Simulation summary

When a surface Ti atom (bonded to 8 Si, and to N of the adsorbate; 0.1 Å above the adsorbate-free surface's top heavy atom; one of 2 alike) beside intact adsorbed Sn(NMe2)4 on clean C54-TiSi2(001) (θ = 0.64 nm⁻²) is calculated with PBEsol ΔSCF on r²SCAN+rVV10 geometries (remark: its lab check passed, but had no case like this; the thin slab distorts; the surface is metastable, as it has a lower form; partly dissociated, with a bond stretched by over 18%; its calibration, in a metal, may not carry over; at best metastable, as a reacted form is lower), the binding energy of the Ti 2p3/2 photoemission line (zero at the Fermi level, calibrated using one measured line) is 454.20 eV.
We ran r²SCAN ΔSCF on r²SCAN+rVV10 geometries on a surface Ti atom (bonded to 5 O, and to N of the adsorbate; 1.5 Å below the adsorbate-free surface's top heavy atom) beside intact adsorbed trimethyl(pyrrolidino)silane on hydroxylated (001) surface of anatase TiO2 with 4.7 terminal OH groups per nm² (θ = 0.78 nm⁻²) (remark: its lab check passed, but had no case like this; the real surface's full reconstruction is left out; its calibration, in a metal, may not carry over; at best metastable, as a reacted form is lower; less sure for a transition metal in a compound) and found that its Ti 2p3/2 binding energy (referenced to the vacuum level of the adsorbate-free surface, calibrated to one measured line) is 463.31 eV.
We ran PBEsol ΔSCF on r²SCAN+rVV10 geometries on a surface Ti atom (bonded to 5 N, and to I of the adsorbate; 0.1 Å below the adsorbate-free surface's top heavy atom; one of 2 alike) beside the adsorbed product of the step SiH2I2 → SiH2I* + I* on clean TiN(100) surface (θ = 0.86 nm⁻²) (remark: its lab check passed, but had no case like this; the program warned about the relaxation's electronic state; its calibration, in a metal, may not carry over; the product may have lower forms) and found that its binding energy of the Ti 2p3/2 photoemission line (zero at the Fermi level, calibrated using one measured line) is 454.92 eV.
When a surface Ti atom (bonded to 9 Ti, and to N of the adsorbate; level with the adsorbate-free surface's top heavy atom) beside the adsorbed product of the step N2H4 → NHNH2* + H* (N2H4 dissociates at a bond to H) on bare Ti(0001) (coverage 0.84 per nm²) is calculated with RPBE ΔSCF on r²SCAN+rVV10 geometries (remark: its lab check passed, but had no case like this; the product may have lower forms), the binding energy of the Ti 2p3/2 photoemission line (zero at the Fermi level, calibrated using one measured line) is 453.78 eV and the ΔBE(Ti 2p3/2) vs. the substrate peak is 0.04 eV.